First-principles data

| Formula | Case | Theory | Remark | Absolute domain-to-domain energy difference of the defect [eV] |
|---|---|---|---|---|
| Al substituting for Hf at the 180° domain wall on (010) in ferroelectric orthorhombic (Pca2_1) HfO₂ | tetragonal-preserving, in-register wall, -1% biaxial strain normal to the polar direction, q=-1, defect at (0, 0, 0) in non-polar parent coordinates, wall area per defect 53 Å² | HSE06 on r2SCAN+rVV10 geometries | not checked against measurements; uncorrected for its images' field, which can attract the wall | 0.000 |
| Al substituting for Zr at the 180° domain wall on (100) in ferroelectric orthorhombic (Pca2_1) ZrO₂ | tetragonal motif maintained across the boundary, polar layers not offset, defect with charge -1 at (0, 0, 0) in the paraelectric parent cell, 51 Å² of boundary per defect | r2SCAN+rVV10 | not checked against measurements; uncorrected for its images' field, which can attract the wall | 0.011 |
| Si substituting for Hf at the 180° domain wall on (010) in ferroelectric orthorhombic (Pca2_1) Hf₀.₅Zr₀.₅O₂ | tetragonal-preserving, in-register wall, planar cation ordering alternating along c, -1% biaxial strain normal to the polar direction, q=0, defect at (0, 0, 0) in non-polar parent coordinates, wall area per defect 53 Å² | LDA on r2SCAN+rVV10 geometries | not checked against measurements | 0.001 |